Computed values

With LDA, we obtain for intermetallic Ag$_2$Sn$_3$ (P$\bar{3}$m1) (uniaxial strain ε = -3% along [11$\bar{2}$0]) an electronic DOS in a window of about ±0.2 eV centered on the Fermi energy of 0.446 states/eV per atom.

Calculations on RbScCuN$_2$ (rubidium scandium copper nitride) (P$\bar{4}$m2) ([100], [001] shear strain component = +3.6%) with GGA-PBE yield an electronic DOS in a window of about ±0.2 eV centered on the Fermi energy of 0.524 states/eV per atom, a spin polarisation near the Fermi level of 22.72 %, a highest spin moment of any atom of 0.222 μ_B, a strain energy per atom of 0.145 meV atom⁻¹ and a τ of 0.067 GPa.

With optB88-vdW, we obtain for 1T-NiTe$_2$ an electronic DOS in a window of about ±0.2 eV centered on the Fermi energy of 0.592 states/eV per atom and a mean carrier speed at the Fermi energy of 5.245 10⁵ m/s.

Calculations on ordered Ge$_{0.8}$Sn$_{0.2}$ (I$\bar{4}$m2) with MS2 yield an electronic DOS in a window of about ±0.2 eV centered on the Fermi energy of 0.025 states/eV per atom.

With r²SCAN, we obtain for ordered TiSi$_{0.5}$Ge$_{0.5}$ (Pmmm) an electronic DOS in a window of about ±0.2 eV centered on the Fermi energy of 0.535 states/eV per atom.

With PBE+SOC, we obtain for Ge an electronic DOS in a window of about ±0.2 eV centered on the Fermi energy of 0.016 states/eV per atom.

Calculations on HfTa$_3$C$_2$As$_2$ (P3m1) with r²SCAN+rVV10 yield an electronic DOS in a window of about ±0.2 eV centered on the Fermi energy of 0.727 states/eV per atom.

Calculations on ordered Ta$_{0.5}$Nb$_{0.5}$C (R$\bar{3}$m) (uniaxially strained by +3% along [11$\bar{2}$0], zero transverse strain) with GGA-PBE yield an electronic DOS in a window of about ±0.2 eV centered on the Fermi energy of 0.352 states/eV per atom, a mean carrier speed at the Fermi energy of 7.232 10⁵ m/s, a strain energy per atom of 17.83 meV atom⁻¹ and a uniaxial normal stress (compression negative) of 16.36 GPa.

With GGA-PBEsol, we obtain for LuGa3 (Pm-3m) an electronic DOS in a window of about ±0.2 eV centered on the Fermi energy of 0.383 states/eV per atom, a mean carrier speed at the Fermi energy of 7.909 10⁵ m/s, a Hill shear modulus of 45.67 GPa, a modulus of elasticity (Hill average) of 115.0 GPa, a c$_{11}$ of 138.8 GPa and a c$_{12}$ of 49.73 GPa.

With LDA, we obtain for VNbSe$_2$S$_2$ (P3m1) an electronic DOS in a window of about ±0.2 eV centered on the Fermi energy of 0.654 states/eV per atom, a spin polarisation near the Fermi level of -1.82 % and a highest spin moment of any atom of 0.597 μ_B.

With WC, we obtain for full-Heusler MnRh$_2$Ge an electronic DOS in a window of about ±0.2 eV centered on the Fermi energy of 0.499 states/eV per atom, a mean carrier speed at the Fermi energy of 3.905 10⁵ m/s, a spin polarisation near the Fermi level of 12.58 % and a highest spin moment of any atom of 3.613 μ_B.

Calculations on Sr$_2$ZrRuO$_6$ (strontium zirconium ruthenium oxide) (I4/m) (P = 1.5 GPa) with GGA-PBEsol yield an electronic DOS in a window of about ±0.2 eV centered on the Fermi energy of 0.259 states/eV per atom, a spin polarisation near the Fermi level of -91.57 % and a highest spin moment of any atom of 1.386 μ_B.

Calculations on A15 Nb$_3$Au with GGA-PBE yield an electronic DOS in a window of about ±0.2 eV centered on the Fermi energy of 1.426 states/eV per atom.

With GGA-PBEsol, we obtain for ordered AlAs$_{0.25}$Sb$_{0.75}$ (Cmmm) an electronic DOS in a window of about ±0.2 eV centered on the Fermi energy of 0.453 states/eV per atom.

With GGA-PBE, we obtain for Pt (P = 6 GPa) an electronic DOS in a window of about ±0.2 eV centered on the Fermi energy of 1.808 states/eV per atom, a mean carrier speed at the Fermi energy of 4.267 10⁵ m/s, a direction-averaged Drude plasma frequency of 8.716 eV and a ρ$_{0λ}$ averaged over transport directions of 3.516 10⁻¹⁶ Ω m². Experimentally, Pt (Fm-3m) at ambient pressure has a plasma energy of 6.6 eV (300 K, infrared Drude fit).

With GGA-PBEsol, we obtain for IrCuAl2 (P4/mmm) (at 2 GPa) an electronic DOS in a window of about ±0.2 eV centered on the Fermi energy of 0.264 states/eV per atom and a mean carrier speed at the Fermi energy of 7.178 10⁵ m/s.